Computed values

* ordered Hf0.5Ti0.5N in P4/mmm, Sn replacing Ti, 1 out of 8: LDA density of electronic states g(E) within roughly 0.4 eV on either side of the Fermi level 0.365 states/eV per atom
* GaAl5 in C2/m, (100) surface, 12.0 Å film: PBE+rVV10L density of electronic states g(E) within roughly 0.2 eV on either side of the Fermi level 0.402 states/eV per atom
* m-ZrO2: LDA (remark: doubtful: it includes the strain energy of another functional's geometry) formation energy from the elements -3.9 eV atom⁻¹ [experiment: formation enthalpy = -258.2 kcal/mol (baddeleyite)]
* Cs2O in R-3m, (11-20) surface, 12.8 Å film: PBE+D3(BJ) (remark: doubtful: it includes the strain energy of another functional's geometry) E_surf 0.2 J/m2
* Cd2 Se3 Te3 Zn4 in P3m1, neutral Te monovacancy (site 1 of 3), 36-atom supercell: GGA-PBEsol average outward displacement of the defect's nearest neighbors -0.431 angstrom, maximum host-atom displacement Δr_max 0.861 angstrom
* rock-salt NbC in Fm-3m, Si substituting for C, 12.5% Si: WC density of electronic states g(E) within roughly 0.4 eV on either side of the Fermi level 0.332 states/eV per atom
* ordered Zr0.25Ti0.75O2 in Cmmm: r²SCAN a 6.561 angstrom, b lattice parameter 6.623 angstrom, length of lattice vector c 6.075 angstrom
* ordered CGe0.5Si2.5(010) in Cm, thickness t = 10.6 Å: PET-OMat-S (machine-learned potential) E_surf 1.0 J/m2
* Al6 As1 N4 P1 in Cm: MACE-MPA-0 (machine-learned potential) average volume per atom 13 Å^3/atom
* NaBiTiSnO6 in R3: GGA-PBEsol single-crystal elastic constant C33 196.3 GPa, single-crystal elastic constant C44 70.55 GPa, maximum zone-centre phonon frequency ω_max of the modelled cell 748.9 cm⁻¹, ΔE_mix vs. R3 NaBiTi2O6 and R3 NaBiSn2O6 15.07 meV/atom, Poisson's ratio (Voigt–Reuss–Hill average) 0.293, v_L (polycrystal) 5.894 km/s
* Cd6 S3 Se2 Te1(10-10) in P31m, thickness t = 13.0 Å: GGA-PBE electron affinity (EA) 4.4 eV
* Co3 Fe2 Mn1 P3 in Amm2: PET-OMat-S (machine-learned potential) Voigt–Reuss–Hill shear modulus 98.49 GPa, VRH-averaged elastic modulus E 253.7 GPa, maximum zone-centre phonon frequency ω_max of the modelled cell 434.6 cm⁻¹, ΔE_mix vs. P-62m MnCoP and P-62m FeCoP 1.952 meV/atom, Poisson's ratio (Voigt–Reuss–Hill average) 0.288, v_L (polycrystal) 6.731 km/s